According to DFT (r2SCAN), SrCaCu2F8 (I-4) has a 1D u_rms(Sr) at 0 K of 0.041 angstrom, a 1D u_rms(Ca) at 0 K of 0.049 angstrom, a 1D u_rms(Cu) at 0 K of 0.048 angstrom and a 1D u_rms(F) at 0 K of 0.068 angstrom.